First-principles data

Compound & Symmetry & System & Theory & Remark & Result \\
\hline
Co$_2$FeRh & I$\bar{4}$m2 & - & r²SCAN & doubtful & energy of formation -0.04 eV per atom \\
BeHg$_3$S$_4$ & I$\bar{4}$2m & - & HSE06 & - & mean electron mass 0.14 electron masses \\
MgMn$_3$Te$_4$ & P$\bar{4}$3m & - & LDA & not the ground state & largest spin moment on one atom 4.320 μB \\
Mo$_2$Ti & P6$_3$/mmc & using the TiCr$_2$ cell parameters & HSE06 & - & density of states within about 0.4 eV of the Fermi level 0.462 states/eV per atom \\